Calculated properties

Formula	System	Method	Remark	E_CBM - E(-/+) [eV]
substitutional F on the O site in amorphous In-Ga-O (In:Ga = 2:1)	on the site of a host O formerly bound to In (2.12 Å), In (2.15 Å), In (2.24 Å) and In (2.26 Å)	HISS	a learned potential made the glass; not checked against measurements; one site in one model; one of its charges may have a lower form; it settled at another place or with other bonds; includes a lasting rearrangement of the glass	-0.95